First-principles data

Mg2CoBr6 (P-31m, no. 162) by HSEsol => largest on-site spin moment 2.649 Bohr magnetons
BaTiNiAs2 (I-4m2, no. 119), (100) facet, 8.0 Å slab by r2SCAN+rVV10 => largest on-site spin moment 0.733 Bohr magnetons
MgSc2MnO6 (R-3, no. 148) by HSE06 hybrid DFT => largest on-site spin moment 2.740 Bohr magnetons
GdOCl (P4/nmm) by PBEsol+D3(BJ)+U => largest on-site spin moment 6.851 Bohr magnetons
MgInVCl6 (P312, no. 149), (11-20) facet, 12.6 Å slab by r2SCAN+rVV10 (remark: doubtful: the result may have an error that comes from the set-up or the analysis) => largest on-site spin moment 1.867 Bohr magnetons
YRuO3 (Pnma), (001) surface, 10.2 Å film by HSEsol (remark: doubtful: a missing or small moment may come from starting with too little spin, or none) => largest on-site spin moment 0.716 Bohr magnetons
Cs3CoCl5 (I4/mcm, no. 140) by r2SCAN+rVV10 => largest on-site spin moment 2.540 Bohr magnetons; vs measured: ordered moment 3.2 μB (tetragonal, for Co, neutron diffraction)
La2FeZnO6 (R-3, no. 148) by r2SCAN meta-GGA => largest on-site spin moment 3.442 Bohr magnetons
Bi3InTe6 (Cm), Zr substituting for Bi (site 3 of 3), 1 in 9 by r2SCAN+D3(BJ) => largest on-site spin moment 0.084 Bohr magnetons
CoTl2GeO6 (R3, no. 146), Pb atom occupying a Tl lattice site (site 2 of 2), substitution level 1/8 by GGA-PBEsol => largest on-site spin moment 2.617 Bohr magnetons
MnPbTeO6 (P312, no. 149), (11-20) facet, 5.1 Å slab by PBEsol+SOC (remark: not the ground state) => largest on-site spin moment 2.516 Bohr magnetons, maximum absolute site-resolved orbital moment m_orb 0.037 Bohr magnetons
RbLiRhF6 (P312, no. 149), (11-20) facet, 10.5 Å slab by HSE06 hybrid DFT => largest on-site spin moment 0.582 Bohr magnetons
Y2MnSe4 (Fd-3m, no. 227) by r2SCAN+rVV10 => largest on-site spin moment 4.478 Bohr magnetons
Cs4IrSO3 (Cm, no. 8) by GGA-PBEsol => largest on-site spin moment 0.408 Bohr magnetons
Li2NiO2 (P-3m1), (0001) surface, 14.8 Å film by WC => largest on-site spin moment 1.548 Bohr magnetons
FrRuF6 (R-3m, no. 166) by r2SCAN+D3(BJ)-ATM => largest on-site spin moment 1.839 Bohr magnetons
double perovskite Ca2NiWO6, (010) facet, 11.0 Å slab by HSE06 hybrid DFT => largest on-site spin moment 1.751 Bohr magnetons
BaRhSbO6 (P312, no. 149), Pt atom occupying a Rh lattice site, substitution level 1/6 by Hartree-Fock (remark: doubtful: the cells may be in different spin or electronic states, so their differences needn't come from the stated change) => largest on-site spin moment 1.565 Bohr magnetons
Ba3SrRu2O9 (P-3m1) by HISS => largest on-site spin moment 1.894 Bohr magnetons
AgCu2BiF8 (I-4), neutral Ag-on-Cu antisite (site 2 of 2), 24-atom cell by r2SCAN meta-GGA => largest on-site spin moment 0.758 Bohr magnetons
MgZn2CoF8 (P-1, no. 2) by GGA-PBEsol => largest on-site spin moment 2.555 Bohr magnetons, ΔH_mix relative to Mg3CoF8 (C2/m) and Zn3CoF8 (C2/m) 1.375 meV/atom
trirutile Ta2VO6 by OFR2 (remark: not the ground state) => largest on-site spin moment 2.355 Bohr magnetons
Cs2UBr6 (Fm-3m) by rMS-RPBEl => largest on-site spin moment 2.132 Bohr magnetons
CoSeS (P2_13, no. 198), (001) facet, 5.6 Å slab by GGA-PBEsol => largest on-site spin moment 0.813 Bohr magnetons